At the PBE0-D3(BJ)//ωB97X-D3(BJ) level, the gas-phase protolysis WH2Cp2 + HCOOH → WH2(HCOO)Cp + CpH (remark: the same calculation in ωB97M-V missed its lab check on transition metals' reaction enthalpies) shows a ΔHr(T = 298 K) of 152.8 kJ/mol.
At the RPBE//PBE0-D3(BJ) level, the gas-phase reaction Ti(N(CH3)2)3Cp → Ti(N(CH3)2)3 + Cp (remark: not checked against measurements) shows a ΔHr(T = 298 K) of 249.7 kJ/mol.
According to PBE0-D3(BJ)//ωB97X-D3(BJ), gas-phase ligand exchange between CoCl2 and BH3 to form CoHCl and BH2Cl (remark: not checked against measurements) has a ΔHr(T = 298 K) of 51.0 kJ/mol.
At the PBE0-D3(BJ) level, the gas-phase reaction Ga(OEt)3 → GaH(OEt)2 + MeCHO (remark: not checked against measurements) shows a 298 K reaction enthalpy of 105.7 kJ/mol and an entropy change of the reaction at 298 K and 1 bar of 189 J/(mol K).
At the ωB97M(2)//PBE0-D3(BJ) level, the gas-phase reaction Al(iBu)3 → AlH(iBu)2 + Me2C=CH2 (remark: not checked against measurements) shows a 298 K reaction enthalpy of 106.5 kJ/mol.
According to PBE0-D3(BJ)//ωB97X-D3(BJ), the gas-phase protolysis Ti(CH3)Cl3 + HCl → TiCl4 + CH4 (remark: the same calculation in ωB97M-V missed its lab check on transition metals' reaction enthalpies) has a ΔHr(T = 298 K) of -156.7 kJ/mol.
According to CCSD(T)//PBE0-D3(BJ), the gas-phase reaction Rh(C5Me5)(chd) + NH3 → Rh(NH2)(chd) + C5Me5H (chd: 1,3-cyclohexadiene) (remark: not checked against measurements) has a 298 K reaction enthalpy of 217.6 kJ/mol.
According to ωB97M-V//PBE0-D3(BJ), the gas-phase reaction ZnMe(OtBu) → ZnMe(OH) + Me2C=CH2 (remark: not checked against measurements) has a 298 K reaction enthalpy of 56.4 kJ/mol, a ΔG_rxn at 298 K and 1 bar of 4 kJ/mol, a ΔG_rxn at 500 K and 1 bar of -33 kJ/mol and a ΔG_rxn at 700 K and 1 bar of -70 kJ/mol.
According to r2SCAN+rVV10//PBE0-D3(BJ), the gas-phase reaction cyclo[C(CCH)CHCHCHCHCH] → cyclo[C(CCH)CHCCCHCH] + H2 (remark: not checked against measurements) has a ΔHr(T = 298 K) of 397.6 kJ/mol.
At the r2SCAN-D4//PBE0-D3(BJ) level, the gas-phase reaction Si2H6 + H2O → SiH2(SiH3)(OH) + H2 shows a 298 K reaction enthalpy of -65.8 kJ/mol.
According to PBE0-D3(BJ), the gas-phase reaction V(NEtMe)4 + HF → VF(NEtMe)3 + HNEtMe (remark: not checked against measurements) has a 298 K reaction enthalpy of -76.1 kJ/mol and an entropy change of the reaction at 298 K and 1 bar of 51 J/(mol K).
At the r2SCAN-D4//PBE0-D3(BJ) level, the gas-phase reaction Ag(Me-amd) + H2O → Ag(OH) + HMe-amd (Me-amd: N,N'-dimethylacetamidinato) (remark: not checked against measurements) shows a 298 K reaction enthalpy of 47.1 kJ/mol.